Simulation summary

Task: estimate the HSE06 result for Eu4AsS3 (I4/mmm).
Answer: theoretical band gap 0.00 eV